{"compound": "Mn4AsCl5", "space_group": "Cmmm", "method": "r2SCAN+U", "computed electronic band gap [eV]": 2.18}
{"compound": "BaCdS2O8", "space_group": "C2/m", "method": "HSE06", "computed electronic band gap [eV]": 6.36}
{"compound": "VO", "space_group": "Cmcm", "method": "HSE06", "computed electronic band gap [eV]": 3.37}
{"compound": "Tl3TaPo4", "space_group": "I-43m", "method": "HSE06 with spin-orbit coupling", "computed electronic band gap [eV]": 0.89}